DFT results

[PBEsol] VPd6Au2 (C2/m): total magnetic moment per atom = 0.09 Bohr magnetons per atom
[HSE06] LiVIrAl (F-43m), on the lattice of LiTaIrAl: calculated Eg (direct) = 1.118 eV
[PET-MAD-S 1.6 (machine-learned potential)] KAuCdSe2 (#13): formation enthalpy = -0.82 eV per atom
[GW (G0W0@r²SCAN)] C4H16Cl6N2Pt (#71), ε_[100] = -0.8%, uniaxial: calculated VBM–CBM gap = 5.04 eV
[sX-LDA] Ti2VSSe5 (#156): largest local spin magnetic moment μ_spin = 1.766 μ_B
[r2SCAN] CaPtO3 (P63mc) (remark: doubtful): conduction-band effective mass = 3.21 m0
[TM] Rh3IrAl4 (P4/mmm), at 10 GPa: volume per atom = 12.7 Å³ per atom
[rVV10] C14H12Ag2F6N4S4 (#2) (remark: without LO-TO splitting): highest optical phonon frequency at Γ = 3322 cm^-1
[PBEsol] Pb2SnZnTe4 (#123): volume per atom = 30.5 Å³ per atom
[HSE06] V6MnCo (Cmmm), Cmmm order: calculated VBM–CBM gap = 0.00 eV
[r²SCAN+D3(BJ)] Ag15P4S16Cl3 (#220), ε_biax = +3% in the (110) plane (remark: doubtful: the cells may differ in a second way, such as a distortion that only some of them made, so their differences needn't come from the stated change): calculated Eg (direct) = 1.689 eV
[PBEsol+DMFT] Co2NiIn3 (#123): highest long-lived on-site d-electron moment in the paramagnetic (PM) phase = 0.424 μ_B, maximum short-time (τ = 0) d-shell moment = 1.415 μ_B, QP mass enhancement = 1.758
[HSE06+D3(BJ)] WReS2Te2 (P-3m1) (remark: doubtful: it includes the strain energy of another functional's geometry): formation enthalpy = -0.34 eV per atom
[WC] LaPd6Sb (#123) (remark: doubtful: it includes the strain energy of another functional's geometry): formation enthalpy = -0.56 eV per atom
[HSEsol] Mg3Ga2O6 (#160) (remark: doubtful): hole eff. mass (directional harmonic avg.) = 2.239 m0
[r²SCAN+D3(BJ)] AlSe2 (Pa-3): volume per atom = 19.6 Å³ per atom
[rVV10] C4H4N8 (#14), at 4 GPa: softest optical mode frequency at q = 0 (negative if unstable) = 53.16 cm^-1
[r2SCAN] BaCaCuZn4Ge3 (#115), ε_biax = +1.5% in the (001) plane: volume per atom = 20.0 Å³ per atom
[vdW-DF-cx] TiMoN2 (#194) (remark: doubtful: it includes the strain energy of another functional's geometry): formation enthalpy = -1.42 eV per atom
[r²SCAN+D3(BJ)] ordered Ga0.875Al0.125Te (#156): volume per atom = 30.5 Å³ per atom
[HSE06] NbTiMoSe6 (#156): calculated VBM–CBM gap = 0.00 eV
[PBEsol] InB4P5 (#160): volume per atom = 13.7 Å³ per atom
[PBEsol+DMFT] Rh2ZnNiBi8 (#139): calculated VBM–CBM gap = 0.00 eV
[PBEsol+SOC] Li2NbVSe4 (#187): hole eff. mass (directional harmonic avg.) = 0.974 m0
[HSE06] cubic CdSe (#216), +2.4% biaxial strain parallel to (110), zero out-of-plane strain: calculated VBM–CBM gap = 1.31 eV; vs experiment: unstrained CdSe (zincblende, F-43m): band gap = 1.7 eV (300 K)
[MACE-MPA-0 (machine-learned potential)] TaAsTe (#129): bulk elastic modulus = 37 GPa
[PET-OMat-S (machine-learned potential)] ordered Ge2.5Si2.5C (#8), ε_[010] = +2.4%, uniaxial: volume per atom = 18.1 Å³ per atom
[r²SCAN+SOC] TiTa2W8 (#12) (remark: doubtful: it includes the strain energy of another functional's geometry): formation enthalpy = -0.07 eV per atom
[r2SCAN] LaRuGe (P4/nmm): volume per atom = 22.2 Å³ per atom
[AM05] ZnSiO3 (Ibam), -1% uniaxial strain along [001]: average electronic part of the relative permittivity = 2.650, directionally averaged long-wavelength refractive index = 1.628; vs experiment: unstrained ZnSiO3 (amorphous): refractive index = 1.65 (at 589 nm)
[r2SCAN] HNiOF (#160), up-up-down-down spin configuration: total magnetic moment per atom = 0.00 Bohr magnetons per atom
[HSE06] CuAl2-type Cr2B, ε_[001] = -1%, uniaxial: calculated VBM–CBM gap = 0.00 eV; vs experiment: unstrained Cr2B (tetragonal, I4/mcm): band gap = 0 eV (metallic, no gap)